Computed values

r²SCAN gives orthorhombic scandium cobalt boride Sc₂Co₅B₄ (space group Fmmm, orthorhombic) a CIE L* of 76, a CIELAB a* of 4, a b* of 4 and a CIELAB chroma of 5.